Simulation summary

Y2Si3Ge3 (C2/m), (2,2) superlattice by N12 → D(E) averaged from about 0.4 eV below to about 0.4 eV above E_F 0.346 states/eV per atom
SrPb2 (P-3m1) by PBEsol → arithmetic mean of the Voigt and Reuss shear moduli 14.56 GPa, VRH Young's modulus 38.18 GPa, stiffness matrix element C11 64.71 GPa, stiffness matrix element C12 25.31 GPa, stiffness matrix element C13 24.89 GPa, stiffness matrix element C33 36.72 GPa
Cs3CuAgI (Pmma), 2 + 2 superlattice by PBEsol → formation energy from the elements -0.31 eV atom⁻¹
BaMg2Sb2 (I4/mmm) by r2SCAN → 50th-percentile optical transition energy 3.525 eV
Fe6ScAlN (P4/mmm), (2,2) superlattice by r2SCAN → calculated band gap 0.00 eV
BaSrO4 (C2/m), 1 + 1 superlattice by r2SCAN (remark: doubtful: two programs disagree under PBEsol) → mean atomic volume 15.3 A^3/atom
WRh2Ni (Amm2) by AM05 (remark: doubtful: the average over energy may be far from the value at the Fermi level itself, and can even change the other way) → D(E) averaged from about 0.4 eV below to about 0.4 eV above E_F 0.744 states/eV per atom
Co4Fe (R-3m) by PBEsol → formation energy from the elements 0.04 eV atom⁻¹